First-principles data

CaLa2ZrO6 (R-3), (10-10) surface, 5.2 Å film by DFT-r2SCAN => surface energy γ 1.2 J/m2
Fe2CoNi4 (I4/mmm), (110) surface, 5.2 Å film by MACE-MPA-0 (machine-learned potential) => surface energy γ 2.5 J/m2
rhombohedral HgMgS$_2$(11-20) slab (R-3m, no. 166), 3.9-Å-thick slab by PET-OMat-S+D3(BJ) (machine-learned potential) => surface energy γ 0.3 J/m2
tetragonal AlTa$_2$W(110) slab (P4/mmm, no. 123), 4.7-Å-thick slab by PET-MAD-S 1.6 (machine-learned potential) => surface energy γ 2.4 J/m2
trigonal Ba$_7$CaSr$_4$(10-10) slab (P-3m1, no. 164), 17.5-Å-thick slab by BEEF-vdW (remark: doubtful: it includes the strain energy of another functional's geometry) => surface energy γ 0.4 J/m2
orthorhombic Cr$_3$V(001) slab (Cmcm, no. 63), 8.1-Å-thick slab by PET-OMat-S (machine-learned potential) => surface energy γ 3.1 J/m2
hexagonal AuSiY(11-20) slab (P6$_3$mc, no. 186), 6.4-Å-thick slab by DFT-r2SCAN => surface energy γ 1.5 J/m2
Nb3WMo6 (P21/m), (010) surface, 4.5 Å film by HSE12s (remark: doubtful: it includes the strain energy of another functional's geometry) => surface energy γ 3.1 J/m2
monoclinic Ga$_4$Ir$_2$Sc$_3$(110) slab (C2/m, no. 12), 7.8-Å-thick slab by DFT-HSE06 (remark: doubtful: it includes the strain energy of another functional's geometry) => surface energy γ 1.7 J/m2
α-TeO2 (P41212), (101) surface, 4.1 Å film by HISS (remark: doubtful: it includes the strain energy of another functional's geometry) => surface energy γ 0.2 J/m2
monoclinic Al$_3$Ga$_2$O$_8$(100) slab (C2/m, no. 12), 4.5-Å-thick slab by DFT (LDA) (remark: doubtful: it includes the strain energy of another functional's geometry) => surface energy γ 1.3 J/m2
tetragonal Co$_4$Ge$_6$Hf(001) slab (I-42m, no. 121), 12.8-Å-thick slab by GAM (remark: doubtful: it includes the strain energy of another functional's geometry) => surface energy γ 1.0 J/m2
tetragonal AuMg$_2$Sn(110) slab (P4/mmm, no. 123), 6.9-Å-thick slab by DFT-HSE06 (remark: doubtful: it includes the strain energy of another functional's geometry) => surface energy γ 0.7 J/m2
rhombohedral La$_3$MgZn$_4$(10-10) slab (R-3m, no. 166), 7.3-Å-thick slab by MS1 (remark: doubtful: it includes the strain energy of another functional's geometry) => surface energy γ 1.0 J/m2
trigonal PtSn$_6$Sr$_2$(0001) slab (P-3m1, no. 164), 12.0-Å-thick slab by r2SCAN+SOC => surface energy γ 0.7 J/m2
tetragonal BaIn$_2$Y(110) slab (P4/mmm, no. 123), 5.5-Å-thick slab by PET-OMat-S (machine-learned potential) => surface energy γ 0.5 J/m2